Calculated properties

Calculations on antiperovskite GaCr3N (+1.5% [111] uniaxial strain) with DFT-PBE yield a DOS near E_F (about ±0.2 eV) of 1.052 states/eV per atom, a strain energy of 1.663 meV/atom and a uniaxial normal stress (compression negative) of 3.280 GPa.
Calculations on antiperovskite InSc3N (+0.5% (001) biaxial strain) with MS2 yield a DOS near E_F (about ±0.2 eV) of 0.496 states/eV per atom.
Calculations on SnAu2Ag (#25) with DFT-r2SCAN yield a DOS near E_F (about ±0.2 eV) of 0.275 states/eV per atom.
With DFT-PBE, we obtain for Au2MnBa (#123) (-1% (110) biaxial strain) a DOS near E_F (about ±0.2 eV) of 0.638 states/eV per atom, an average electron speed at the Fermi level of 5.021 10⁵ m/s, a spin polarisation near the Fermi level of -43.32 % and a maximum site-projected spin moment of 4.181 μ_B.
With DFT-PBEsol, we obtain for Ni3TaGeSi3 (#6) (+1.5% biaxial strain parallel to (001), zero out-of-plane strain) a DOS near E_F (about ±0.2 eV) of 0.437 states/eV per atom, a strain energy of 6.454 meV/atom and an average in-plane stress (tensile positive) of 5.128 GPa.
With LAK, we obtain for Sn2CoMn (#225) (-2.4% biaxial strain parallel to (111), zero out-of-plane strain) (remark: not the ground state) a DOS near E_F (about ±0.2 eV) of 0.747 states/eV per atom, an average electron speed at the Fermi level of 2.987 10⁵ m/s, a spin polarisation near the Fermi level of -68.11 % and a maximum site-projected spin moment of 3.194 μ_B.
Calculations on AgCo3 (#47) (+3% (001) biaxial strain) with DFT-PBE yield a DOS near E_F (about ±0.2 eV) of 1.044 states/eV per atom, an average electron speed at the Fermi level of 2.950 10⁵ m/s, a spin polarisation near the Fermi level of -70.91 % and a maximum site-projected spin moment of 1.751 μ_B.
Calculations on L12 PdAu3 (Pm-3m) with WC yield a DOS near E_F (about ±0.2 eV) of 0.352 states/eV per atom and an average electron speed at the Fermi level of 9.056 10⁵ m/s.